Task: estimate the linear response in PBEsol result for tetragonal Pt3LaSi (P4mm).
Answer: electron-phonon coupling λ 0.51

Q: What does linear response in PBEsol give for B19 IrMo (Pmma)?
A: The electron-phonon coupling λ is 0.46.

Q: What does linear response in PBEsol give for tetragonal In4Tl4PdAc2 (P4/mmm)?
A: The electron-phonon coupling λ is 0.50.

Q: What does linear response in PBEsol give for CrB-type YGe (Cmcm)?
A: The electron-phonon coupling λ is 0.27.

Task: estimate the linear response in PBEsol result for TcP (Pnma).
Answer: electron-phonon coupling λ 0.54

Q: What does linear response in PBEsol give for rhombohedral Hf2CN (R-3m)?
A: The electron-phonon coupling λ is 0.42.

Q: What does linear response in PBEsol give for hexagonal MoNbZr2C4 (P-6m2)?
A: The electron-phonon coupling λ is 0.70.

Q: What does linear response in PBEsol give for hexagonal SnAuLi (P63/mmc)?
A: The electron-phonon coupling λ is 0.61.

Q: What does linear response in PBEsol give for ThBi2 (P4/nmm)?
A: The electron-phonon coupling λ is 0.27.

Task: estimate the linear response in PBEsol result for hexagonal InMg2 (P-62m).
Answer: electron-phonon coupling λ 0.43

Q: What does linear response in r2SCAN give for cubic IrAs2 (Pa-3)?
A: The electron-phonon coupling λ is 1.77.

Q: What does linear response in PBEsol give for tetragonal AgNb5Hf2 (P4/mmm)?
A: The electron-phonon coupling λ is 0.86.

Task: estimate the linear response in PBEsol result for LuGaI (P-3m1).
Answer: electron-phonon coupling λ 0.20

Q: What does linear response in PBEsol give for tetragonal TlPt2Y2 (P4/mbm)?
A: The electron-phonon coupling λ is 0.56.

Q: What does linear response in PBEsol give for ZrNb7 (R-3m)?
A: The electron-phonon coupling λ is 1.51.

Q: What does linear response in PBEsol give for tetragonal PdSrN (P42/mmc)?
A: The electron-phonon coupling λ is 0.09.